r2SCAN run on Mg3Y3IrAgCu [P3] finished: length of lattice vector a = 7.526 Å, c = 4.009 Å
HSE06 run on Cu2PtNiAl4 [P4/mmm] finished: enthalpy of formation = -0.60 eV per atom
PBEsol run on Lu2NbVO8 [I-4m2] finished: mean atomic volume = 13.3 Å^3/atom
PBEsol run on KCuS [P6_3/mmc], neutral vacancy on the Cu sublattice (V_{Cu}), 24-atom cell, chemical potentials of the pure elements finished: defect formation enthalpy ΔHf = 0.11 eV
rev-vdW-DF2 run on ScRu2Bi [Fm-3m] finished: mean density of states in a window of roughly ±0.2 eV centred on EF = 0.173 states/eV per atom
PBEsol run on Sr2Pd4CuGe3 [C222], Au substituting for Pd (site 2 of 3), 1 in 12 finished: mean density of states in a window of roughly ±0.4 eV centred on EF = 0.510 states/eV per atom
HSE06 run on ordered Mg0.5Cd0.5S [Cm] finished: mean Cd–neighbor distance (4 nearest neighbors) = 2.542 Å
r2SCAN+SOC run on PdZrWSe6, sheet finished: mean density of states in a window of roughly ±0.4 eV centred on EF = 0.252 states/eV per atom
PET-OMat-S (machine-learned potential) run on Sc5Ru [P-1] finished: mean atomic volume = 22.1 Å^3/atom
PBEsol run on Cs2Rb2RhO4 [Cm] finished: largest atomic spin magnetic moment = 1.530 Bohr magnetons, median energy of optical excitations = 5.280 eV, formation energy referenced to the C2/m phases of Cs4RhO4 and Rb4RhO4 = 6.352 meV atom⁻¹
PBEsol run on Ba2SrCa [F-43m], (110) surface, 16.6 Å film (remark: doubtful) finished: mean density of states in a window of roughly ±0.2 eV centred on EF = 1.560 states/eV per atom
PBEsol run on Li4Mg4BiAs3 [P-43m] finished: theoretical density = 3.706 g/cm³, average nearest-neighbor distance ⟨dNN⟩ = 2.708 Å, length of lattice vector a = 6.303 Å, mean As–neighbor distance (8 nearest neighbors) = 2.705 Å, mean Bi–neighbor distance (8 nearest neighbors) = 2.806 Å